First-principles data

| Formula | Case | Theory | Remark | Result |
|---|---|---|---|---|
| amorphous Al$_2$O$_3$ with 7.2 OH/nm² | reaction [C4H9O3P]H* + MoF6 → [C4H9O3P]MoF5* + HF at a full inhibitor layer of butylphosphonic acid (bound by BuPO3H2 + OH* → PC4H10O3* + H2O; 5.4 per nm²), less one molecule per cell,, surface cell area 1.11 nm² | rev-vdW-DF2//r2SCAN+rVV10 | not checked against measurements; one patch of a glass that a learned potential made; the reference layer relaxed to a lower form; the slab has a lower form | ΔE, separated reactants → separated products -0.38 eV |
| reaction Ti(HN(CH3)2)(N(CH3)2)(NH)* → Ti(N(CH3)2)(NH)* + HN(CH3)2* on N/Ti-terminated TiN(100) | - | r2SCAN+rVV10//rev-vdW-DF2 | this method puts whole depositions too far uphill | reaction energy with each species adsorbed separately 0.00 eV |
| fluorinated β-Ga$_2$O$_3$(010) with 11.6 F/nm² | ligand transfer F* + Al(CH3)3 → CH3* + AlF(CH3)2, which hands CH3 to a top Ga atom (originally bonded to 3 F and 2 O), 1.37 nm² supercell | rev-vdW-DF2//r2SCAN+rVV10 | not checked against measurements; the surface is metastable, as it has a lower form | E$_{rxn}$, isolated reactants to isolated products -1.34 eV; energy change from the separated reactants to the products as adsorbed, desorption not included -2.60 eV; desorption energy of the volatile product 1.26 eV |
| the reaction C2H5* → CH3CH* + H* on Mo(110) | - | optB88-vdW//rev-vdW-DF2 | not checked against measurements | reaction energy with each species adsorbed separately -0.32 eV |